single gas-phase pair of neutral Ne and Mg atoms, head-on impact, CM-frame energies, lowest electronic state obtained / scalar-relativistic PBE0 (remark: not checked against measurements) / classical turning point at 1 eV: 1.891 Å / classical turning point at 3 eV: 1.529 Å / classical turning point at 10 eV: 1.243 Å / classical turning point at 30 eV: 1.017 Å / classical turning point at 100 eV: 0.777 Å / classical turning point at 300 eV: 0.514 Å
methylated a-SiO2 representing SiOCH, with surface densities of 2.8 nm⁻² for Si-CH3 and 1.4 nm⁻² for OH, reaction [C2H2O2]H* + RuO4 → [C2H2O2]ORuO2(OH)* at a full inhibitor layer of acetic acid (bound by AcOH + OH* → C2H3O2* + H2O; 0.7 per nm²), 1.45 nm² supercell, gas pressure 10 Pa / transition-state theory on r2SCAN+rVV10 (remark: not checked against measurements; one patch of a glass that a learned potential made; the slab may have a lower form; with estimated vibrations) / log10 of the prefactor of the reaction from the adsorbed state in s⁻¹ at 250 °C: 11.3 / log k (base 10, k in s⁻¹) for the surface reaction from the adsorbed state at 250 °C: -1.1
In-Ga-Zn oxide (amorphous, 4:2:3 metal atomic ratio), O atom (bonded to 2 In and 2 Zn; 2.86 Å from the defect) at an O vacancy holding one H (charge -1; as H on metal; the missing O was bonded to 2 In and 1 Ga; nearest metals In at 1.9 Å, In at 2.1 Å, Ga at 2.9 Å, In at 3.1 Å and Ga at 3.2 Å) / LAK on r2SCAN geometries (remark: such values missed their lab check; a learned potential made the glass; it may ionize in a larger cell; metals trap two of the electrons, and in HSE06 such forms are almost never as stable as charge +1; includes a lasting rearrangement of the glass) / ¹⁷O QCC (C_Q): -2.83 MHz
(100)-oriented Si0.5Ge0.5 (2×1 reconstruction, starting termination of one H per dimer atom, subsequent HCl uptake of 4.9 nm⁻²), recoil ejection of GeH2 from the surface, kick along the outward normal to the group GeH2 as a whole, which has 1 Ge-Si and 1 Ge-Ge bonds to the surface and whose Ge lies 3.36 Å below the highest atom, 1.22 nm² cell at 0 K / DFT-r2SCAN (remark: not checked against measurements) / frozen-fragment dissociation energy for loss of neutral GeH2: 4.41 eV
clean W(110) surface, reaction Mo(CO)6 → Mo(CO)5* + CO* at a full inhibitor layer of thiophene (bound by thiophene → C4H4S*; 2.7 per nm²), 1.48 nm² supercell, gas pressure 10 Pa / transition-state theory on rev-vdW-DF2//r2SCAN+rVV10 (remark: not checked against measurements; from a constrained structure, not a true saddle; other bonds change too; the top may be a constrained point on the way into the layer; with estimated vibrations) / log10 of the net turnover frequency in s⁻¹ at 150 °C, neglecting competing reactions: -6.7 / log10 of the net turnover frequency in s⁻¹ at 250 °C, neglecting competing reactions: -5.9 / log10 of the net turnover frequency in s⁻¹ at 350 °C, neglecting competing reactions: -5.3
Si(100)-(2×1), with one H on each dimer atom, etch step (*Si)2(*SiH)Si(OH) + H2O(g) + H2O(g) → (*Si)2Si(OH)2 + *SiH2 + H2O(g) (H2O breaking the Si-Si dimer bond, with a second H2O as the proton's relay), 1.18 nm² cell / rev-vdW-DF2//r2SCAN+rVV10 (remark: not checked against measurements) / ΔEco-ads of the two molecules prior to reaction (negative means binding): -0.83 eV / reaction energy at infinite separation of both reactants and products: -0.97 eV / energy of the adsorbed products relative to the separated reactants, before desorption: -1.20 eV / desorption energy of the product molecule: 0.23 eV
reaction RhF6(g) + 4 [Al(CH3)2Cl]2(g) + 9/2 H2(g) → RhAl(s) + 4 Al(CH3)Cl2(g) + 3 Al(CH3)F2(g) + 9 CH4(g) / r2SCAN+rVV10//rev-vdW-DF2 (remark: this method missed its lab check, putting depositions too far uphill) / electronic contribution to the reaction energy: -17.93 eV / Gibbs free energy of reaction at 200 °C and 1 bar partial pressure of each gas: -21.97 eV / Gibbs free energy of reaction at 300 °C and 1 bar partial pressure of each gas: -22.89 eV / Gibbs free energy of reaction at 400 °C and 1 bar partial pressure of each gas: -23.78 eV
zinc-blende AlAs (F-43m), interstitial Zn, charge +2, no free-carrier scattering, 1e20 defects/cm³ / PBEsol (partly with r2SCAN force constants) + T-matrix and Boltzmann transport (remark: the same calculation in r2SCAN missed its lab check on dopants that give free carriers; the defect's scattering is probably a little low) / avg. phonon-defect relaxation rate 1/τ_def (f = 0.5 THz): 0.019 ns⁻¹ / avg. phonon-defect relaxation rate 1/τ_def (f = 1 THz): 0.46 ns⁻¹ / avg. phonon-defect relaxation rate 1/τ_def (f = 1.5 THz): 5.3 ns⁻¹ / avg. phonon-defect relaxation rate 1/τ_def (f = 2 THz): 90 ns⁻¹ / avg. phonon-defect relaxation rate 1/τ_def (f = 3 THz): 62 ns⁻¹ / avg. phonon-defect relaxation rate 1/τ_def (f = 4 THz): 86 ns⁻¹
amorphous InGaZnO4 (a-InGaZnO4), O atom (bonded to 2 In and 2 Ga at 2.04 to 2.20 Å), no defects, quench #6 / LAK on r2SCAN geometries (remark: such values missed their lab check; a learned potential made the glass) / ¹⁷O QCC (C_Q): 2.55 MHz
TiSi2 (#70), interstitial germanium diffusion, lattice parameters a < b < c / RPBE on r2SCAN geometries (remark: not checked against measurements) / migration barrier Em (∥ [100]): 0.68 eV / activation energy for migration in three dimensions: 0.88 eV / highest saddle-point energy along the Ge diffusion path relative to bulk Ge: 3.33 eV
the aqueous cleavage of the Si-O bond of Si(CH3)(OH)2-OH (a cluster model of a low-k organosilicate) by HF, 3 further explicit waters, etchant at 1 mol/L, associative path / ωB97M-V/SMD//B3LYP-D4 (remark: this method missed its lab check) / third-step (Si–O bond scission) transition-state electronic energy relative to the reactants at infinite separation: -31.0 kJ mol⁻¹ / Eel(product complex) − Eel(separated reactants): -63.5 kJ mol⁻¹
HfZrO4 (#7), substitutional copper impurity at the hafnium site (Cu_Hf), polar orthorhombic phase, Hf and Zr in alternate (001) planes, charge -2, spin 1/2, about C1 symmetry, nucleus: O with 1 Cu at 1.99 Å, 1 Hf at 2.08 Å and 1 Zr at 2.09 Å, 1.99 Å from the atom with the most spin, mean of 2 alike / r2SCAN on HSE06 geometries (remark: in a test radical the isotropic part was over 25% off the all-electron value) / ¹⁷O hyperfine coupling (Axx + Ayy + Azz)/3: -43.8 MHz / ¹⁷O anisotropic HFCC A_aniso (A∥ = A_iso + 2A_aniso): -13.6 MHz
a-GaZnO (Ga:Zn = 5:1), O atom (of a hydroxyl; neighbours Ga at 1.88 Å (which has 4 O), Ga at 2.00 Å (5 O); H at 0.975 Å; 0.97 Å from the defect) at interstitial H (charge -1; as a hydroxyl; nearest metals Ga at 2.4 Å, Ga at 2.6 Å, Ga at 2.6 Å, Ga at 2.8 Å and Zn at 2.8 Å) / DFT-r2SCAN (remark: such values missed their lab check; a learned potential made the glass; it may ionize in a larger cell; metals trap two of the electrons, and in HSE06 such forms are almost never as stable as charge +1; includes a lasting rearrangement of the glass) / ¹⁷O QCC (C_Q): 7.07 MHz / electric field gradient asymmetry parameter: 0.64
bare TiN(100), ordered monolayer of the thiol C12H10S (R-SH → RS* + ½ H2, R = biphenyl-4-yl) / optB88-vdW on rev-vdW-DF2 geometries (remark: this kind of calculation missed its lab check) / grafting density giving the lowest per-molecule energy (of 3.2, 3.74 and 4.48): 3.20 molecules/nm²
the gas-phase dissociative ionization e⁻ + AlMe3(AsH3) → AlMe2(AsH3)⁺ + CH3 + 2 e⁻ / CCSD(T)//ωB97X-D3(BJ) (remark: not checked against measurements) / 0 K thermochemical threshold energy: 8.84 eV
the reaction Mo(CH3)I3* → MoI3* + CH3* on Mo(110) / rev-vdW-DF2 (remark: DFT didn't follow the whole path; the saddle is mainly another motion than the bond's breaking; further bonds break past the saddle) / dTS(Mo-C), breaking bond: 2.48 Å / rigid-slab imaginary frequency at the first-order saddle point, given as a positive number: 52 1/cm / q_Bader(ads) at the TS: -1.33 e / zero-point energy contribution to the forward activation barrier: -0.01 eV